Calculated properties

Formula & Method & Remark & Result \\
\hline
CN adsorbed on Al/Cu-terminated η2-CuAl(001) (axes b < c < a) & rev-vdW-DF2 & - & net QTAIM charge on the adsorbate -1.06 e; work function shift on adsorption at 1 adsorbate per 1.23 nm² 0.20 eV; top harmonic vibrational frequency of the adsorbed species 1983 1/cm \\
surface dissociation step Al(C₂H₅)F₂* + * → Al(C₂H₅)F* + F* on Al/Ru-terminated RuAl(110) & RPBE//rev-vdW-DF2 & this method puts whole depositions too far uphill & energy change of the surface reaction, each species adsorbed on its own 0.51 eV \\